| formula | method | work of separation [J/m²] | shortest distance across [Å] | interface dipole [eV] |
|---|---|---|---|---|
| rhombohedral CaCN2(01-12) on a cubic BaF2(111) substrate | r2SCAN+rVV10 | 0.70 | 2.28 | 0.15 |
| tetragonal SrO2(001) on a rhombohedral NaInSe2(10-14) substrate | r2SCAN+rVV10 | 0.39 | 2.32 | -0.16 |